Computed values

Within PW91, Ru3RhCo2Al6 in Cm (-3.6% biaxial strain in the (001) plane) (remark: doubtful) is found to have a density of states within about 0.4 eV of the Fermi level of 0.430 states/eV per atom.

Sr3Zr2O7 in I4/mmm was studied in GGA-PBE, where its lattice constant a equals 4.167 Å, its lattice constant c equals 21.06 Å, its density equals 5.062 g/cm³ and its mean distance to the nearest neighbour equals 2.212 Å.

Ir4Ni4Ge3Si5 in Pm was studied in r²SCAN, where its energy of formation equals -0.49 eV/atom.

Mg1 O4 Sn1 Zn1 in Imma, No. 74 (+1.6% biaxial strain in the (001) plane) was studied in SevenNet-l3i5 (machine-learned potential), where its volume equals 12.0 Å³/atom.

Pb2SbBr in P3m1 was studied in PET-MAD-S 1.6 (machine-learned potential), where its elastic constant C11 equals 30.42 GPa, its elastic constant C12 equals 18.93 GPa, its elastic constant C13 equals 17.81 GPa, its elastic constant C33 equals 36.37 GPa and its elastic constant C44 equals -14.67 GPa.

Cd2AsCl in R-3m was studied in r²SCAN, where its density of states within about 0.2 eV of the Fermi level equals 0.179 states/eV per atom and its mean Fermi velocity equals 5.202 10⁵ m/s.

Mo1 Nb1 Si6 Ta1 in P222_1, No. 17 (P2221 order with 100% unlike pairs) was studied in GGA-PBE (remark: doubtful: it includes the strain energy of another functional's geometry), where its energy of formation equals -0.49 eV/atom.

Ca4 O6 Pt1 in R-3c, No. 167 (on the lattice of Sr4PtO6) was studied in GGA-PBEsol, where its mean distance to the nearest neighbour equals 2.215 Å and its mean distance from the Ca site to its first shell of neighbours equals 2.611 Å.

Pb3 S2 Se1 in C2/m, No. 12 (+1.5% shear strain between [001] and [010]) was studied in GGA-PBE, where its mean distance to the nearest neighbour equals 3.011 Å, its shortest distance from Se to its first shell of neighbours equals 3.068 Å and its longest distance from Se to its first shell of neighbours equals 3.112 Å.

Within GGA-PBEsol, SrZn2N2 in P2/m is found to have a volume of 14.5 Å³/atom.

Within HSE, Cs2GeI6 in Fm-3m is found to have a calculated band gap of 0.00 eV.

Within GGA-PBE, As2 Cu4 K1 in R-3m, No. 166 (-1.5% biaxial strain in the (0001) plane) is found to have a volume of 18.1 Å³/atom.

Within HSE06@PBE, Ge1 O8 Si1 Sn2 in C2, No. 5 (+1.5% biaxial strain in the (100) plane) is found to have a calculated band gap of 4.43 eV.

Co2 Fe4 Ni1 Pt1 in Amm2, No. 38 was studied in EAM (force field) (remark: doubtful: it relaxed to a cell whose proportions differ from the given one's by over 8%), where its shear modulus (Hill average) equals 70.32 GPa, its Young's modulus (Hill average) equals 188.6 GPa, its Poisson's ratio (Hill average) equals 0.341, its longitudinal speed of sound in a polycrystal equals 5.197 km/s, its transverse speed of sound in a polycrystal equals 2.553 km/s and its elastic Debye temperature equals 378.7 K.

Within GGA-PBEsol, Hf2 K1 La1 O6 in Fm-3m, No. 225 (on the lattice of KLaTi2O6) is found to have a hole mass (harmonic mean over directions) of 1.126 m_e.

Pt1 Se4 W1 in P2/m, No. 10 (on the lattice of PtWS4) was studied in rev-vdW-DF2, where its mean distance to the nearest neighbour equals 2.499 Å and its mean distance from the Se site to its 3 nearest neighbours equals 2.512 Å.

Within r2SCAN+rVV10, In1 O7 Sc1 Si2 in C2/m, No. 12 is found to have a hole mass (harmonic mean over directions) of 2.801 m_e.

InB3N2As2 in P3m1 was studied in rev-vdW-DF2, where its volume equals 12.6 Å³/atom.

Sn1 Ti3 in Pm-3m, No. 221 was studied in PET-OMat-S (machine-learned potential), where its volume equals 18.0 Å³/atom.

Ag3 Co2 Cu1 in P2/m, No. 10 (at 4.5 GPa) was studied in WC, where its density of states within about 0.2 eV of the Fermi level equals 0.901 states/eV per atom, its spin polarisation near the Fermi level equals -66.54 % and its largest spin moment on one atom equals 1.647 μB.

Within GGA-PBEsol, F8 Mn1 Ni3 in P2/m, No. 10 (-1.6% biaxial strain in the (001) plane) is found to have a calculated band gap of 0.57 eV.

Within MACE-MPA-0 (machine-learned potential), Al2 Ni1 Ta1 in Fm-3m, No. 225 is found to have a lowest optical phonon at the zone centre (negative if imaginary) of 111.6 cm⁻¹.

Within RPBE, Cu1 Na1 Se1 in P4/nmm, No. 129 (+1.2% uniaxial strain along [110]) is found to have an energy relative to the unstrained cell of 0.301 meV/atom and a uniaxial stress, positive in tension of 0.389 GPa.

Cu1 Mg1 O6 Zn4 in P3m1, No. 156 (-3% biaxial strain in the (0001) plane) was studied in GGA-PBE, where its largest spin moment on one atom equals 0.322 μB, its energy relative to the unstrained cell equals 15.02 meV/atom and its mean in-plane stress, positive in tension equals -6.424 GPa.

Pb6SnSe7 in I4/mmm (+1% uniaxial strain along [001]) was studied in GGA-PBE, where its energy relative to the unstrained cell equals 1.003 meV/atom and its uniaxial stress, positive in tension equals 1.061 GPa.

Within GFN1-xTB (tight binding), 4H-GeC in P63mc (+2% biaxial strain in the (0001) plane) (remark: without LO-TO splitting) is found to have a top optical phonon of 675 cm-1.

Mo2 Nb1 O8 Ti1 in C2/m, No. 12 was studied in BLYP (remark: not the ground state; doubtful: it includes the strain energy of another functional's geometry), where its energy of formation equals -2.60 eV/atom.

Ga1 In1 S2 in P-6m2, No. 187 (on the lattice of InGaSe2) was studied in PET-OMAD-S+D3(BJ) (machine-learned potential), where its shear modulus (Hill average) equals 13.15 GPa, its Young's modulus (Hill average) equals 30.04 GPa, its elastic constant C11 equals 64.43 GPa, its elastic constant C12 equals 14.96 GPa, its elastic constant C13 equals 1.18 GPa and its elastic constant C33 equals 10.41 GPa.

In1 Pb1 S1 in R-3m, No. 166 was studied in LDA, where its volume equals 27.1 Å³/atom.

Ca2 O6 Ti1 Zr1 in Amm2, No. 38 (on the lattice of Pb2ZrTiO6) was studied in r2SCAN+rVV10, where its calculated band gap equals 3.29 eV.

Within GGA-PBEsol, C1 Fe4 Sn1 Zr2 in P4/mmm, No. 123 is found to have a volume of 12.9 Å³/atom.

S8 Sn1 Ti1 Zr2 in C2/m, No. 12 (+1.6% biaxial strain in the (100) plane) was studied in GGA-PBE, where its energy relative to the unstrained cell equals 2.260 meV/atom and its mean in-plane stress, positive in tension equals 0.933 GPa.